First-principles data

Crystal & Space group & Case & Functional & Remark & Result \\
\hline
MgIn₂SnAs₄ & No. 121 & - & r2SCAN and r2SCAN+rVV10 & - & electronic part of the relative permittivity (εel) 11.0; ε0 − ε∞ 2.62; RI 3.31; birefringence magnitude 0.056; reflectance in the transparent region below the gap 0.287; electronic polarizability 40.7 Å³ per formula unit \\
C14 Laves phase ZrRe₂ & - & - & PBEsol + SOC & - & phonon energy ħω below which 50% of the resistivity ρ(77 K) arises 14 meV \\
Cu₂MgSiSe₃S & No. 8 & - & r2SCAN + SOC & - & undoped Seebeck coefficient along the best-conducting direction at 900 K -535 μV/K; S (undoped, second-best conducting axis, 900 K) -556 μV/K; undoped Seebeck coefficient along the third-best conducting direction at 900 K -630 μV/K \\
PbTiO₃ & No. 13 & - & DFT (r2SCAN) & - & hole–LO-phonon Fröhlich coupling αh 2.97; hole polaron stabilization energy 172 meV; hole polaron effective mass 2.5 mₑ; average longitudinal optical (LO) phonon energy 55 meV \\
Bi₂Te₂O₇ & No. 12 & holes & HSE06 + SOC & - & Seebeck coefficient S at T = 600 K and doping concentration 1e+18 cm⁻³ 712 μV/K; Seebeck coefficient S at T = 600 K and doping concentration 1e+19 cm⁻³ 513 μV/K; Seebeck coefficient S at T = 600 K and doping concentration 1e+20 cm⁻³ 315 μV/K; Seebeck coefficient S at T = 600 K and doping concentration 1e+21 cm⁻³ 122 μV/K \\
hafnon (HfSiO₄) & - & - & DFT (r2SCAN) & - & vibrational frequency with the highest IR intensity 878 cm^-1; intensity of the strongest infrared line 2409 km/mol; total IR intensity 5632 km/mol; maximum polar-mode LO frequency ωLO 1110 cm^-1 \\
Na₅CoO₂S & No. 123 & - & hybrid DFT (HSE06) & - & electronic part of the relative permittivity (εel) 3.35; RI 1.83; birefringence magnitude 0.126; reflectance in the transparent region below the gap 0.086; electronic polarizability 17.4 Å³ per formula unit \\
LaNiC₂ & No. 38 & - & DFT (r2SCAN) & - & plasma frequency 3.2 eV; ⟨v_F²⟩^(1/2) 0.32 ×10⁶ m/s; spin-summed density of states at the Fermi energy 0.51 per eV per atom; λe-ph 0.77; transport electron-phonon coupling constant 0.80; phonon energy at 50% of the integrated transport EPC strength λtr 34 meV \\
Gd₃Cu₃Sb₄ & No. 220 & T = 600 K & DFT (r2SCAN) & - & phonon frequency below which 50% of the heat is carried 36 cm^-1; phonon frequency below which 90% of the heat is carried 109 cm^-1 \\
face-centered cubic Pb & - & - & PBEsol + SOC & - & SC transition temperature (mu star = 0.10) 7.3 K; SC transition temperature (mu star = 0.16) 5.8 K \\
ordered Mg₀.₅Hg₀.₅S & No. 8 & T = 300 K & DFT (r2SCAN) & - & a-axis phonon thermal conductivity κph 1.0 W/mK; κ_lat (b axis) 2.4 W/mK; κL along c 1.0 W/mK \\
AgInGeTe4 & I-4 & - & r2SCAN and r2SCAN+rVV10 & - & no 3.336; refractive index nc (E ∥ c) 3.344 \\
BiOF & No. 62 & - & r2SCAN+rVV10 & - & vibrational Helmholtz free energy at 50 K 42 meV atom⁻¹; vibrational Helmholtz free energy at 100 K 39 meV atom⁻¹; vibrational Helmholtz free energy at 200 K 22 meV atom⁻¹; vibrational Helmholtz free energy at 298 K -4 meV atom⁻¹; vibrational Helmholtz free energy at 600 K -124 meV atom⁻¹; vibrational Helmholtz free energy at 1000 K -342 meV atom⁻¹ \\
CaBi2O6 & P42/mnm & electrons & r2SCAN + SOC & The undoped crystal's own electrons and holes change the coefficient by 10 μV/K or more up to 10¹⁸ per cm³ at 300 K, up to 10¹⁹ at 600 K and up to 10¹⁹ at 900 K, and the second set's often at heavier doping and lower temperature too. Those values hang on the gap, and on giving electrons and holes the same relaxation time. r2SCAN usually makes a gap too narrow. HSE06 gives these bands a gap of 0.99 eV & Seebeck coefficient S at room temperature and doping concentration 1e+18 cm⁻³ -213 μV/K; Seebeck coefficient S at room temperature and doping concentration 1e+19 cm⁻³ -142 μV/K; Seebeck coefficient S at room temperature and doping concentration 1e+20 cm⁻³ -41 μV/K \\
ZnInGaTeSe₃ & No. 1 & - & r2SCAN+rVV10 and r2SCAN & - & electron Fröhlich parameter αe 0.396; conduction-band polaron binding energy 10 meV; polaronic electron mass 0.17 mₑ; hole–LO-phonon Fröhlich coupling αh 0.756; hole polaron stabilization energy 19 meV; average longitudinal optical (LO) phonon energy 25 meV \\
ZnAlON & Pca21 & - & DFT (r2SCAN) & - & electron Fröhlich parameter αe 0.946; conduction-band polaron binding energy 77 meV; polaronic electron mass 0.37 mₑ; hole–LO-phonon Fröhlich coupling αh 2.30; hole polaron stabilization energy 194 meV; average longitudinal optical (LO) phonon energy 81 meV \\